Q: What does Tersoff (force field) give for SiGe9 [I-4m2] (+1.6% uniaxial strain along [110]) (remark: without LO-TO splitting)?
A: The ω_max(Γ) is 429 cm-1.

Q: What does rVV10 give for NbWS4 [P2/m] (remark: without LO-TO splitting)?
A: The ω_max(Γ) is 385 cm-1.

Task: estimate the r²SCAN result for monoclinic Au2AsPO8 [C2] (uniaxial strain ∥ [010]: +3.6%, transverse dimensions constant) (remark: without LO-TO splitting).
Answer: ω_max(Γ) 1029 cm-1

Q: What does rev-vdW-DF2 give for SnTeH2 [R-3m] (remark: without LO-TO splitting)?
A: The ω_max(Γ) is 1022 cm-1.

Q: What does PBEsol give for NbTiSi [I4/mmm] (on the lattice of ZrTiSi) (remark: without LO-TO splitting)?
A: The ω_max(Γ) is 345 cm-1.

Q: What does HSE06 give for rhombohedral Sr-Pd-Cu compound Sr2PdCu [R3m] ((11-20) biaxial strain, ε = -3%) (remark: without LO-TO splitting)?
A: The ω_max(Γ) is 194 cm-1.

Task: estimate the PET-OMat-S (machine-learned potential) result for trigonal RbK5P2 (rubidium potassium phosphide) [P3m1] (remark: without LO-TO splitting).
Answer: ω_max(Γ) 157 cm-1

Task: estimate the PBEsol result for FeAl [Pm-3m] (remark: without LO-TO splitting).
Answer: ω_max(Γ) 358 cm-1